First-principles data

ωB97M-V//ωB97X-D3(BJ) gives the gas-phase dissociative electron attachment e⁻ + As(SH)2 → As(SH) + SH⁻ (remark: not checked against measurements) an Eth (thermochemical, 0 K) of 0.27 eV. PBE0-D3(BJ)//ωB97X-D3(BJ) predicts that the gas-phase ion-pair formation e⁻ + Co(MeCp)(CO) → Co(CO)⁺ + MeCp⁻ + e⁻ (remark: not checked against measurements) has an Eth (thermochemical, 0 K) of 9.01 eV. ωB97M-V//ωB97X-D3(BJ) gives the MnCl2 + Cl⁺ + 2e⁻ channel in the electron ionization of gas-phase MnCl3 (remark: not checked against measurements) an Eth (thermochemical, 0 K) of 14.59 eV. PBE0-D3(BJ)//ωB97X-D3(BJ) predicts that the gas-phase dissociative ionization e⁻ + ZnCl2(SMe2) → ZnCl2 + Me2S⁺ + 2 e⁻ (remark: not checked against measurements) has an Eth (thermochemical, 0 K) of 9.25 eV. ωB97M-V//ωB97X-D3(BJ) gives the BBr + F⁺ + 2e⁻ channel in the electron ionization of gas-phase BFBr (remark: not checked against measurements) an Eth (thermochemical, 0 K) of 22.84 eV. r2SCAN-D4//ωB97X-D3(BJ) predicts that the reaction SiCl4(g) + e⁻ → SiCl3⁺(g) + Cl(g) + 2e⁻ (remark: not checked against measurements) has an Eth (thermochemical, 0 K) of 12.51 eV. CCSD(T)//ωB97X-D3(BJ) predicts that the gas-phase dissociative ionization e⁻ + SiF2(NEtMe) → SiF2⁺ + NEtMe + 2 e⁻ (remark: not checked against measurements) has an Eth (thermochemical, 0 K) of 12.80 eV. B2GP-PLYP-D3(BJ)//ωB97X-D3(BJ) predicts that the NO⁺ + Co(CO)(PF3) + 2e⁻ fragmentation channel of gas-phase Co(CO)(NO)(PF3) under electron impact (remark: not checked against measurements; the double hybrid and the other functionals disagree) has an Eth (thermochemical, 0 K) of 10.07 eV. B2GP-PLYP-D3(BJ)//ωB97X-D3(BJ) predicts that the gas-phase dissociative electron attachment e⁻ + SbCl2(NMe2) → SbCl(NMe2)⁻ + Cl (remark: not checked against measurements) has an Eth (thermochemical, 0 K) of 1.97 eV. B2GP-PLYP-D3(BJ)//ωB97X-D3(BJ) predicts that e + SnCl2(OH) → OH + SnCl2+ + 2e (dissociative ionization, gas phase) (remark: not checked against measurements) has an Eth (thermochemical, 0 K) of 11.74 eV. ωB97M-V//ωB97X-D3(BJ) predicts that the gas-phase dissociative electron attachment e⁻ + RuClBr3 → RuBr3⁻ + Cl (remark: not checked against measurements) has an Eth (thermochemical, 0 K) of -1.49 eV. ωB97M-V//ωB97X-D3(BJ) predicts that the gas-phase dissociative ionization e⁻ + Ir(MeCp)(chd) → Ir(MeCp)⁺ + chd + 2 e⁻ (chd: 1,3-cyclohexadiene) (remark: not checked against measurements) has an Eth (thermochemical, 0 K) of 11.01 eV. PBE0-D3(BJ)//ωB97X-D3(BJ) predicts that the gas-phase dissociative electron attachment e⁻ + Mg(SiH3)2 → Mg(SiH3) + SiH3⁻ (remark: not checked against measurements) has an Eth (thermochemical, 0 K) of 1.09 eV. B2GP-PLYP-D3(BJ)//ωB97X-D3(BJ) gives the dissociative attachment process e + RuOCl4 → Cl⁻ + RuOCl3 in the gas phase (remark: not checked against measurements) an Eth (thermochemical, 0 K) of -1.63 eV. CCSD(T)//ωB97X-D3(BJ) gives the gas-phase dissociative electron attachment e⁻ + SiMeEt → SiMe⁻ + C2H5 (remark: not checked against measurements) an Eth (thermochemical, 0 K) of 2.15 eV. r2SCAN-D4//ωB97X-D3(BJ) gives the PH(OH) + H⁺ + 2e⁻ channel in the electron ionization of gas-phase PH2(OH) (remark: not checked against measurements) an Eth (thermochemical, 0 K) of 16.71 eV. CCSD(T)//ωB97X-D3(BJ) predicts that the gas-phase ion-pair formation e⁻ + MoO2EtCl → MoO2Et⁺ + Cl⁻ + e⁻ (remark: not checked against measurements; some of this molecule's thresholds have a large triples correction) has an Eth (thermochemical, 0 K) of 8.95 eV. r2SCAN-D4//ωB97X-D3(BJ) gives dissociative electron attachment to gas-phase B(SiH3)Cl2 forming SiH3⁻ and BCl2 (remark: not checked against measurements) an Eth (thermochemical, 0 K) of 2.08 eV. r2SCAN-D4//ωB97X-D3(BJ) gives the gas-phase ion-pair formation e⁻ + Cu(acac)(CO) → Cu(acac)⁻ + CO⁺ + e⁻ (acac: acetylacetonato) (remark: not checked against measurements) an Eth (thermochemical, 0 K) of 15.39 eV. ωB97M-V//ωB97X-D3(BJ) predicts that the gas-phase dissociative electron attachment e⁻ + MoCl2(CO)3 → MoCl(CO)3⁻ + Cl (remark: not checked against measurements; a ground state's spin is unsure) has an Eth (thermochemical, 0 K) of -0.14 eV. PBE0-D3(BJ)//ωB97X-D3(BJ) gives the gas-phase dissociative ionization e⁻ + SiH3(iPr) → SiH2(iPr)⁺ + H + 2 e⁻ (remark: not checked against measurements) an Eth (thermochemical, 0 K) of 10.69 eV. r2SCAN-D4//ωB97X-D3(BJ) gives the gas-phase dissociative ionization e⁻ + ZnMe(NSi2H6) → ZnMe⁺ + NSi2H6 + 2 e⁻ (remark: not checked against measurements) an Eth (thermochemical, 0 K) of 11.31 eV. ωB97M-V//ωB97X-D3(BJ) gives dissociative electron attachment to gas-phase AlH3(THF) yielding H⁻ and AlH2(THF) (thf: tetrahydrofuran) (remark: not checked against measurements) an Eth (thermochemical, 0 K) of 3.04 eV. PBE0-D3(BJ)//ωB97X-D3(BJ) gives the gas-phase dissociative ionization e⁻ + ZnEt(NMe2) → Zn(NMe2) + C2H5⁺ + 2 e⁻ (remark: not checked against measurements) an Eth (thermochemical, 0 K) of 11.01 eV. B2GP-PLYP-D3(BJ)//ωB97X-D3(BJ) gives the gas-phase dissociative electron attachment e⁻ + WF5(NHtBu) → WF5 + NHtBu⁻ (remark: not checked against measurements) an Eth (thermochemical, 0 K) of 2.75 eV. B2GP-PLYP-D3(BJ)//ωB97X-D3(BJ) predicts that the gas-phase dissociative electron attachment e⁻ + GeMeBr2 → GeMeBr⁻ + Br (remark: not checked against measurements) has an Eth (thermochemical, 0 K) of 0.99 eV. CCSD(T)//ωB97X-D3(BJ) predicts that the capture of a free electron by vapor-phase SiH3(NiPr2) with dissociation to SiH3⁻ + NiPr2 (remark: not checked against measurements) has an Eth (thermochemical, 0 K) of 2.38 eV. CCSD(T)//ωB97X-D3(BJ) gives the gas-phase ion-pair dissociation e⁻ + SiCl2(SH) → SiCl(SH)⁺ + Cl⁻ + e⁻ (remark: not checked against measurements) an Eth (thermochemical, 0 K) of 8.33 eV. B2GP-PLYP-D3(BJ)//ωB97X-D3(BJ) predicts that the N2⁺ + Ni + 2e⁻ fragmentation channel of gas-phase Ni(N2) under electron ionization (remark: not checked against measurements) has an Eth (thermochemical, 0 K) of 17.04 eV. r2SCAN-D4//ωB97X-D3(BJ) gives the gas-phase dissociative electron attachment e⁻ + Sn(tBu)(NMe2) → Sn(NMe2) + tBu⁻ (remark: not checked against measurements) an Eth (thermochemical, 0 K) of 1.86 eV. B2GP-PLYP-D3(BJ)//ωB97X-D3(BJ) predicts that the gas-phase dissociative ionization e⁻ + RhOBr2 → RhBr2 + O⁺ + 2 e⁻ (remark: not checked against measurements) has an Eth (thermochemical, 0 K) of 17.86 eV. ωB97M-V//ωB97X-D3(BJ) gives the CO⁺ + MoBr2(CO) + 2e⁻ fragmentation channel of gas-phase MoBr2(CO)2 under electron impact (remark: not checked against measurements) an Eth (thermochemical, 0 K) of 15.76 eV.